Computed values

At the r2SCAN on HSE06 geometries level, a Si_i center in 4H-SiC (4H polytype, charge +1, spin 1/2, about C1 symmetry, nucleus: C with 5 Si at 1.84 to 2.05 Å, 2.02 Å from the atom with the most spin) (remark: this charge is never the stable one; probably depends on the cell's size; sensitive to the k-mesh) shows a net spin on the atom (in its Voronoi cell) of 0.017 electrons. At the PBEsol on HSE06 geometries level, the Sn_Hf–S_O complex in m-HfO2 (charge +1, spin 1/2, on the O site with 3 Hf at a mean 2.08 Å, about C1 symmetry, nucleus: Hf with 6 O at 2.03 to 2.23 Å and 1 S at 2.82 Å, 2.82 Å from the atom with the most spin) (remark: this charge is never the stable one) shows a net spin on the atom (in its Voronoi cell) of 0.033 electrons.